compound, symmetry, functional, remark, formation energy [eV/atom]
CdSnO3, R32, MACE-MPA-0+D3(BJ) (machine-learned potential), -, -1.63
ordered Sn0.375Si0.125Ge0.5, #156, r²SCAN, -, 0.08
SrYIr4C4, #22, GGA-PBE, doubtful: it includes the strain energy of another functional's geometry, 0.12
ordered Hg0.8Zn0.2Te, #119, PET-MAD-S 1.6 (machine-learned potential), -, -0.28